## C<sub>6</sub>Hf<sub>5</sub>Ta (C2/m), (010) facet, 9.7 Å thin film
r²SCAN results
specific surface energy: 3.7 J/m^2